compound  system  theory  remark  ground-state Bader charge of Ru [e]  atoms-in-molecules (AIM) charge on Ru with the core vacancy present and its charge counted [e]
Ru(0001)-(2×2) with 0.25 ML of O in hcp sites  surface Ru atom (bonded to H and 9 Ru; 1.3 Å below the adsorbate-free surface's top heavy atom) beside the adsorbed product of the step Ti(NMe2)4 → Ti(NMe2)3* + NMe2*, surface concentration Γ = 0.99 nm⁻²  r²SCAN on r²SCAN+rVV10 geometries  the product may have lower forms  0.02  -0.26